Simulation summary

## PbSi3Ge4 [Cm]
DFT-PBE results
volume per atom: 24.4 Å3/atom

## Mg10Al3Tl [Cm]
DFT-r2SCAN results
volume per atom: 21.5 Å3/atom

## NiAgCu2 [P2_1/m]
DFT-PBEsol results
volume per atom: 12.5 Å3/atom

## SnGeSi2O8 [Cmm2], ε_[100] = +2.4%, uniaxial
DFT-PBEsol results
volume per atom: 9.4 Å3/atom

## Ti3VSi4 [Pm]
DFT-PBE results
volume per atom: 14.6 Å3/atom

## Pb2SnTiO6 [P4/mmm], at 9 gigapascals
CHGNet 0.3.0 (machine-learned potential) results
volume per atom: 12.6 Å3/atom

## antiperovskite YPd3B
PET-OMat-S (machine-learned potential) results
volume per atom: 16.1 Å3/atom

## PdNi3Si4 [Pm]
GFN1-xTB (tight binding) results
remark: doubtful: it relaxed to a cell whose proportions differ from the given one's by over 8%
volume per atom: 14.4 Å3/atom